According to HSE06, the (C_Al + Ga_Al) complex in α-aluminum oxide [No. 167] (remark: C_Al–Ga_Al(-4) has rearranged away from the named sites; the host may rearrange around C_Al–Ga_Al(-4); C_Al–Ga_Al(-4) may not be converged) has a net spin magnetic moment m_s at defect charge -4 of 1 μ_B.